DFT results

Q: What does DFT-PBE give for Sr2ZrHfO6 (I4/m) (remark: doubtful)?
A: The m_h* (harmonic average over directions) is 2.241 mₑ.

Q: What does PET-OMat-S (machine-learned potential) give for Sc4GaB2N7 (Cm)?
A: The lowest optical phonon frequency at Γ (imaginary shown as negative) is 96.38 cm^-1.

Task: estimate the DFT-PBEsol result for FeB-type titanium monosilicide (Pnma) (at a pressure of 5 GPa).
Answer: N(E) within ~0.2 eV of E_F 0.285 states/eV per atom

Q: What does SevenNet-0+D3(BJ) (machine-learned potential) give for GaAl2PAs2 (P3m1) (at a pressure of 2 GPa)?
A: The cell volume per atom is 21 Å³ per atom.